Simulation summary

Within r2SCAN+rVV10, the etch step (*O)2SiF2 + H(g) → (*O)SiHF2 + *O• (H• breaking the Si-O back bond, from the Si side) on low-quartz SiO2 (0001) surface capped with F at 9.7 atoms per nm² (1.44 nm² cell) is found to have a Si-H distance at the transition state (a bond that the reaction forms) of 1.48 Å, a scissile Si–O bond length in the transition structure of 2.04 Å and a lower bound on the magnitude of the TS imaginary frequency of 261 cm⁻¹.